r²SCAN+rVV10 gives Na₃OCl(100) (Pm-3m) grown on SnO₂(100) (P4₂/mnm) a work of separation of 1.24 J/m², a shortest distance across of 2.03 Å and an interface dipole of -3.14 eV. r²SCAN+rVV10 gives Pm-3m NiAl(110) on Cmcm FeAl6(001) a work of separation of 2.89 J/m², a shortest distance across of 2.39 Å and a contact potential of 0.289 eV. r²SCAN+rVV10 predicts that CuSe₂(010) (Pnnm) grown on CrO₂(110) (P4₂/mnm) has a work of separation of 0.926 J/m², a shortest distance across of 1.75 Å and a contact potential of -0.871 eV. r²SCAN+rVV10 gives TiAl₃(001) (I4/mmm) grown on Au(111) (Fm-3m), coincidence cell 2 a work of separation of 3.40 J/m², a shortest distance across of 2.67 Å and a contact potential of -0.886 eV. r²SCAN+rVV10 gives TiN(100) (Fm-3m) grown on NaI(100) (Fm-3m), coincidence cell 2 (remark: this method failed a lab check: work of separation) a work of separation of 0.334 J/m². r²SCAN+rVV10 gives K₂Te(110) (Fm-3m) grown on LiAlGe(110) (F-43m), coincidence cell 2 a work of separation of 0.457 J/m², a shortest distance across of 2.68 Å and an interface dipole of -1.38 eV. r²SCAN+rVV10 gives WSe₂(0001) (P6₃/mmc) grown on Ca₂V₂O₇(001) (P-1) a work of separation of 0.354 J/m², a shortest distance across of 2.89 Å and an interface dipole of -0.0923 eV. r²SCAN+rVV10 predicts that MgS(100) (Fm-3m) grown on Si(100) (Fd-3m), coincidence cell 3 has a work of separation of 0.973 J/m², a shortest distance across of 2.42 Å and an interface dipole of -2.10 eV.